formula  space group  theory  remark  result
triclinic C6H12MgO14P2  P-1  r2SCAN+rVV10  -  elastic constant C24 -4.2 GPa; elastic constant C25 -1.8 GPa; elastic constant C26 2.9 GPa; elastic constant C34 -1.4 GPa; elastic constant C35 -15.9 GPa; elastic constant C36 -3.5 GPa
tetragonal InLu2Ni2  P4/mbm  r2SCAN  -  elastic constant C11 147 GPa; elastic constant C12 76.0 GPa; elastic constant C13 78.1 GPa; elastic constant C33 125 GPa; elastic constant C44 57.4 GPa; elastic constant C66 49.9 GPa
orthorhombic Ag4CaLa  Imm2  r2SCAN  -  elastic constant C11 93.8 GPa; elastic constant C12 39.3 GPa; elastic constant C13 69.8 GPa; elastic constant C22 74.3 GPa; elastic constant C23 39.6 GPa; elastic constant C33 91.3 GPa
tetragonal NbPt2Ta5  P-4m2  r2SCAN  -  elastic constant C11 456 GPa; elastic constant C12 127 GPa; elastic constant C13 127 GPa; elastic constant C33 451 GPa; elastic constant C44 77.6 GPa; elastic constant C66 80.5 GPa
orthorhombic Au4La3Zn2  Amm2  r2SCAN  -  elastic constant C44 25.0 GPa; elastic constant C55 31.3 GPa; elastic constant C66 32.0 GPa
B19 AuCd  -  r2SCAN  -  elastic constant C11 153 GPa; elastic constant C12 99.0 GPa; elastic constant C13 80.1 GPa; elastic constant C22 102 GPa; elastic constant C23 101 GPa; elastic constant C33 140 GPa
triclinic C2CuO6Sr  P-1  r2SCAN  -  elastic constant C44 26.0 GPa; elastic constant C55 31.0 GPa; elastic constant C66 41.1 GPa; elastic constant C14 22.4 GPa; elastic constant C15 -11.6 GPa; elastic constant C16 -15.4 GPa
orthorhombic C3CdKN3O3  Pnma  r2SCAN  -  elastic constant C44 1.6 GPa; elastic constant C55 10.1 GPa; elastic constant C66 10.2 GPa
monoclinic C4H11BBrF4N  P21/m  r2SCAN+rVV10  -  elastic constant C46 -0.7 GPa
cubic silicon nitride  -  r2SCAN  -  elastic constant C11 565 GPa; elastic constant C12 200 GPa; elastic constant C44 359 GPa
monoclinic Ba2BiO6Sr  P21/c  r2SCAN  -  elastic constant C46 5.1 GPa
Ni3AsSe  Pmc21  r2SCAN  elastically unstable  elastic constant C11 175 GPa; elastic constant C12 113 GPa; elastic constant C13 81.2 GPa; elastic constant C22 196 GPa; elastic constant C23 88.9 GPa; elastic constant C33 153 GPa
tetragonal Ag3Ga4InLa2  P-4m2  r2SCAN  -  elastic constant C11 132 GPa; elastic constant C12 36.5 GPa; elastic constant C13 65.9 GPa; elastic constant C33 115 GPa; elastic constant C44 43.2 GPa; elastic constant C66 31.5 GPa
monoclinic Al3Cr  C2/m  r2SCAN  -  elastic constant C46 0.1 GPa
cubic indium germanate  Fd-3m  r2SCAN  -  elastic constant C11 419 GPa; elastic constant C12 134 GPa; elastic constant C44 75.6 GPa
orthorhombic Mg3Ru  Pmmn  r2SCAN  -  elastic constant C11 167 GPa; elastic constant C12 33.8 GPa; elastic constant C13 56.3 GPa; elastic constant C22 138 GPa; elastic constant C23 58.8 GPa; elastic constant C33 117 GPa
orthorhombic Al3Fe3Mn2  Immm  r2SCAN  -  elastic constant C11 187 GPa; elastic constant C12 88.7 GPa; elastic constant C13 69.0 GPa; elastic constant C22 133 GPa; elastic constant C23 135 GPa; elastic constant C33 157 GPa
monoclinic Bi4PdPt  P21/c  r2SCAN+rVV10  -  elastic constant C46 -0.9 GPa
tetragonal Au3GeSr  P4/nmm  r2SCAN  -  elastic constant C11 89.6 GPa; elastic constant C12 65.1 GPa; elastic constant C13 78.1 GPa; elastic constant C33 129 GPa; elastic constant C44 30.5 GPa; elastic constant C66 38.0 GPa
orthorhombic Al2NiPt3  Cmmm  r2SCAN  -  elastic constant C44 44.2 GPa; elastic constant C55 118 GPa; elastic constant C66 138 GPa
orthorhombic CPdZr3  Cmcm  r2SCAN  -  elastic constant C11 261 GPa; elastic constant C12 112 GPa; elastic constant C13 92.9 GPa; elastic constant C22 212 GPa; elastic constant C23 97.5 GPa; elastic constant C33 269 GPa
rhombohedral GeI6K2O18  R-3  r2SCAN  -  elastic constant C11 66.4 GPa; elastic constant C12 25.8 GPa; elastic constant C13 8.0 GPa; elastic constant C33 55.7 GPa; elastic constant C44 22.6 GPa; elastic constant C14 3.6 GPa
HfZr3Ge2  Fmm2  r2SCAN  -  elastic constant C44 84.4 GPa; elastic constant C55 112 GPa; elastic constant C66 111 GPa
Ga2S3  Imm2  r2SCAN  -  elastic constant C44 30.1 GPa; elastic constant C55 30.0 GPa; elastic constant C66 11.6 GPa